Calculated properties

one Ir atom on free-standing monolayer 1H-TaS2 with O in place of one S of the upper face, at its deepest site
functional: rev-vdW-DF2
local magnetic moment on the Ir atom from Hirshfeld partitioning: 0.00 μB
spin moment of the whole cell (N↑ − N↓): 0 μB